Computed values

With hybrid DFT (HSE06), we obtain for Si dangling bond with two Si and one O back bonds near the Si(001)/HfSiO4 interface (0.6 Å into the Si from interface 2, the lower (001) face of Si against HfSiO4, total charge 0, reaction: Si-H + HF → Si-F + H2) (remark: one path at one site in one model; an end point may not be fully relaxed; more than one step, with one saddle converged; HSE06 and r2SCAN have different tops; not checked against measurements) an energy of the transition state relative to the neutral passivated site alone and HF in the gas of 0.84 eV.
With r2SCAN+rVV10, we obtain for an As dangling bond (backed by one As, one Ga and one In) near the interface of Al2O3 on As-terminated In0.5Ga0.5As(001) (1.4 Å into the In0.5Ga0.5As from interface 2, the lower As-terminated (001) face of In0.5Ga0.5As against Al2O3, total charge 0, reaction: among the atoms of As-H + HF, a step that breaks As-H, As-H and Al-F and forms As-F and H-H) (remark: one path at one site in one model; a more direct path may be much lower; more than one step, with one saddle converged; not checked against measurements) an energy of the transition state relative to the neutral passivated site alone and HF in the gas of 0.30 eV.